First-principles data

* rhombohedral MgSrPdAg in R3m, rhombohedral: DFT-PBEsol elastic Debye temperature 233.2 K